According to HSE06 hybrid DFT, O on Se's site in free-standing monolayer InSe (remark: such sites, shapes and spins missed their lab check) has a net magnetic moment from spin at q = 0 of 0.0 Bohr magnetons, a distance from O to the nearest In atom, charge state q = 0 of 2.15 Å and a Bader net charge on oxygen in charge state 0 of -1.27 e.